DFT results

Compound & Space group & System & Theory & Remark & Result \\
\hline
GaN & - & (v$_{\mathrm{N}}$ + Mn$_{\mathrm{Ga}}$) complex, q = -1, S = 2, approximate C1 symmetry & HSE & may be spin-contaminated & sum of Ga atomic spin populations -0.30 electrons; sum of Mn atomic spin populations 4.29 electrons; sum of N atomic spin populations 0.00 electrons \\
GaP & - & (S$_{\mathrm{P}}$ + O$_{\mathrm{P}}$) complex, Q = +1, S = 1/2, point group ~Cs & DD-PBE0 on HSE06 geometries & this charge is never the stable one & sum of Ga atomic spin populations 0.56 electrons; sum of O atomic spin populations 0.10 electrons; sum of P atomic spin populations 0.29 electrons; sum of S atomic spin populations 0.06 electrons \\
monoclinic InGaZnO$_{4}$ & P2/m, No. 10 & v$_{\mathrm{O}}$ defect, host with Ga and Zn in rows, net charge +1, electron spin 1/2, O position whose 3 In and 1 Zn neighbours average 2.12 Å away, roughly Cs-symmetric & DD-PBE0 on HSE06 geometries & this charge is never the stable one & sum of Ga atomic spin populations 0.02 electrons; sum of In atomic spin populations 0.42 electrons; sum of O atomic spin populations 0.46 electrons; sum of Zn atomic spin populations 0.10 electrons \\
β-Ga$_{2}$O$_{3}$ & C2/m, No. 12 & (O$_{\mathrm{i}}$ + In$_{\mathrm{Ga}}$) complex, charge state -1, total spin 1/2, Ga site with CN = 6 (avg. Ga–O 2.00 Å), point group ≈ C1 & r2SCAN on HSE06 geometries & this charge is never the stable one & sum of Ga atomic spin populations -0.02 electrons; sum of In atomic spin populations -0.01 electrons; sum of O atomic spin populations 1.03 electrons \\